First-principles data

At the r²SCAN+rVV10 level, a C atom (in a molecule with no bond to the surface; bonded to 2 H, O and C; one of 3 alike) of intact adsorbed (3-aminopropyl)triethoxysilane on (101) surface of α-cristobalite SiO₂ with a single-silanol density of 4.9 nm⁻² (coverage = 0.61/nm2) shows a r(C-H) of 1.09 Å, a r(C-O) of 1.43 Å, a r(C-C) of 1.51 Å and a z − z(top heavy atom of the adsorbate-free surface) of 5.5 Å. At the r²SCAN+rVV10 level, a C atom (in C4H10AlO; bonded to 3 H and Al) of reacted AlMe2(OiPr) (split into C4H10AlO (on Ir and O) and CH3 (on O)) on Ir(111)-(2×2) with 0.25 ML of O in fcc sites (coverage = 0.98/nm2) (remark: other products may be lower) shows a r(C-H) of 1.09 Å, a r(C-Al) of 1.95 Å and a z − z(top heavy atom of the adsorbate-free surface) of 2.6 Å. At the r²SCAN+rVV10 level, a C atom (bonded to 2 H and O, and to Si of the surface) of intact adsorbed HCHO on Si(100)-p(2×2) (clean, buckled dimers) (coverage = 0.85/nm2) shows a r(C-H) of 1.09 Å, a r(C-O) of 1.46 Å, a C–Si(surf) bond length of 1.96 Å and a z − z(top heavy atom of the adsorbate-free surface) of 1.5 Å. At the r²SCAN+rVV10 level, a C atom (in CH3; bonded to 3 H, and to Si of the surface; one of 3 alike) of reacted AlMe3 (split into Al (on N) and 3 × CH3 (on Si)) on clean β-Si₃N₄(0001) surface (coverage = 0.67/nm2) (remark: the surface is metastable, as it has a lower form; other products may be lower) shows a r(C-H) of 1.09 Å, a C–Si(surf) bond length of 1.87 Å and a z − z(top heavy atom of the adsorbate-free surface) of 1.4 Å. According to r²SCAN+rVV10, a C atom (in C6H7; bonded to 3 H and C) of reacted Pt(MeCp)Me3 (split into C3H9Pt (on Si and Ti) and C6H7 (on Ti)) on clean C54 TiSi₂(001) surface (coverage = 0.64/nm2) (remark: the thin slab distorts; the surface is metastable, as it has a lower form; other products may be lower) has a r(C-H) of 1.09 Å, a r(C-C) of 1.49 Å and a z − z(top heavy atom of the adsorbate-free surface) of 3.1 Å. According to r²SCAN+rVV10, a C atom (bonded to H, 2 C and Pt; one of 2 alike) of intact adsorbed Pt(MeCp)Me3 on clean Ru(0001) (coverage = 0.99/nm2) (remark: partly dissociated, with a bond stretched by over 18%; at best metastable, as a reacted form is lower) has a r(C-H) of 1.08 Å, a smallest bond length d(C–C) of 1.43 Å, a d_max(C–C) of 1.48 Å, a r(C-Pt) of 2.31 Å and a z − z(top heavy atom of the adsorbate-free surface) of 3.0 Å. At the r²SCAN+rVV10 level, a C atom (bonded to H, 2 C and Mg; one of 5 alike) of intact adsorbed MgCp2 on clean NiAl(110) surface (coverage = 1.08/nm2) (remark: partly dissociated, with a bond stretched by over 18%) shows a r(C-H) of 1.08 Å, a smallest bond length d(C–C) of 1.41 Å, a d_max(C–C) of 1.42 Å, a r(C-Mg) of 2.40 Å and a z − z(top heavy atom of the adsorbate-free surface) of 3.9 Å. According to r²SCAN+rVV10, a C atom (bonded to H, C and S; one of 2 alike) of intact adsorbed thiophene on O-covered Mo(110) (0.50 ML, threefold sites, 2×1) (coverage = 0.89/nm2) has a r(C-H) of 1.08 Å, a r(C-C) of 1.36 Å, a r(C-S) of 1.73 Å and a z − z(top heavy atom of the adsorbate-free surface) of 2.0 Å. At the r²SCAN+rVV10 level, a C atom (bonded to 2 H and 2 C) of intact adsorbed CpH on bare RuAl(110) (coverage 1.00 per nm²) shows a r(C-H) of 1.10 Å, a r(C-C) of 1.52 Å and a z − z(top heavy atom of the adsorbate-free surface) of 2.7 Å. According to r²SCAN+rVV10, a C atom (bonded to 3 H and C) of gaseous butanal (in the isolated-molecule limit) has a r(C-H) of 1.09 Å and a r(C-C) of 1.52 Å. According to r²SCAN+rVV10, a C atom (bonded to H and 2 C; one of 5 alike) of intact adsorbed benzene on pristine α-Al₂O₃(0001) (coverage = 0.73/nm2) has a r(C-H) of 1.08 Å, a r(C-C) of 1.39 Å and a z − z(top heavy atom of the adsorbate-free surface) of 3.0 Å. According to r²SCAN+rVV10, a C atom (in C2H5O; bonded to 2 H, O and C) of reacted EtOH (split into C2H5O (on Ga) and H (on N)) on clean GaN(101̄0) surface (coverage = 1.01/nm2) (remark: other products may be lower) has a r(C-H) of 1.10 Å, a r(C-O) of 1.41 Å, a r(C-C) of 1.53 Å and a z − z(top heavy atom of the adsorbate-free surface) of 2.6 Å. According to r²SCAN+rVV10, a C atom (in C3H9Si; bonded to 3 H and Si; one of 3 alike) of reacted SiMe3Cl (split into C3H9Si (on O) and Cl (on Zn)) on bare amorphous InGaZnO4 (coverage 0.86 per nm²) (remark: one small patch, and a learned potential made the glass; other products may be lower) has a r(C-H) of 1.09 Å, a r(C-Si) of 1.85 Å and a z − z(top heavy atom of the adsorbate-free surface) of 2.4 Å. At the r²SCAN+rVV10 level, a C atom (bonded to H, 2 C and Ru; one of 7 alike) of intact adsorbed Ru(EtCp)2 on pristine monoclinic ZrO₂(1̄11) (coverage = 0.75/nm2) shows a r(C-H) of 1.08 Å, a r(C-C) of 1.43 Å, a r(C-Ru) of 2.18 Å and a z − z(top heavy atom of the adsorbate-free surface) of 5.7 Å. At the r²SCAN+rVV10 level, a C atom (bonded to H and 2 C, and to W of the surface) of intact adsorbed Ru(EtCp)2 on clean W(110) (coverage = 0.88/nm2) (remark: partly dissociated, with a bond stretched by over 18%) shows a r(C-H) of 1.09 Å, a smallest bond length d(C–C) of 1.40 Å, a d_max(C–C) of 1.49 Å, a C–W(surf) bond length of 2.26 Å and a z − z(top heavy atom of the adsorbate-free surface) of 2.3 Å. According to r²SCAN+rVV10, a C atom (bonded to 3 H and C) of intact adsorbed EtCOOH on bare CoSi₂(111) slab whose topmost trilayer is Si–Co–Si (coverage = 0.91/nm2) (remark: at best metastable, as a reacted form is lower) has a r(C-H) of 1.09 Å, a r(C-C) of 1.52 Å and a z − z(top heavy atom of the adsorbate-free surface) of 4.1 Å. At the r²SCAN+rVV10 level, a C atom (bonded to H, O and C, and to Ti of the surface) of intact adsorbed benzaldehyde on bare TiN(100) (coverage 0.86 per nm²) shows a r(C-H) of 1.09 Å, a r(C-O) of 1.34 Å, a r(C-C) of 1.40 Å, a C–Ti(surf) bond length of 2.54 Å and a z − z(top heavy atom of the adsorbate-free surface) of 2.2 Å. According to r²SCAN+rVV10, a C atom (bonded to 3 H and C; one of 4 alike) of gaseous bis(1-dimethylamino-2-methyl-2-propoxo)nickel (Ni(dmamp)2) (isolated molecule) has a r(C-H) of 1.09 Å and a r(C-C) of 1.53 Å. At the r²SCAN+rVV10 level, a C atom (in C5H5Ru; bonded to H, 2 C and Ru; one of 5 alike) of the adsorbed product of the step O-H* + RuCp2 → O-Ru(C5H5)* + CpH on monoclinic HfO₂(1̄11) hydroxylated to 2.3 bridged and 2.3 terminal OH groups/nm² (coverage = 0.76/nm2) (remark: the product may have lower forms) shows a r(C-H) of 1.08 Å, a smallest bond length d(C–C) of 1.43 Å, a d_max(C–C) of 1.44 Å, a r(C-Ru) of 2.14 Å and a z − z(top heavy atom of the adsorbate-free surface) of 2.1 Å. According to r²SCAN+rVV10, a C atom (bonded to 3 H and C; C-C 1.52 Å; one of 2 alike) of gaseous 1,3-diisopropyltriazene (Htriaz) (in the isolated-molecule limit) has a r(C-H) of 1.09 Å. At the r²SCAN+rVV10 level, a C atom (in CH3O; bonded to 3 H and O) of reacted MeOH (split into CH3O (on Ta) and H (on Ta)) on clean Ta(110) (coverage = 0.81/nm2) (remark: other products may be lower) shows a r(C-H) of 1.09 Å, a r(C-O) of 1.45 Å and a z − z(top heavy atom of the adsorbate-free surface) of 2.8 Å. According to r²SCAN+rVV10, a C atom (in C5H5Ru; bonded to H, 2 C and Ru; one of 5 alike) of the adsorbed product of the step RuCp2 → Ru(C5H5)* + C5H5* on bare Cu(111) (coverage 1.14 per nm²) (remark: the product may have lower forms) has a r(C-H) of 1.08 Å, a r(C-C) of 1.43 Å, a r(C-Ru) of 2.16 Å and a z − z(top heavy atom of the adsorbate-free surface) of 3.6 Å.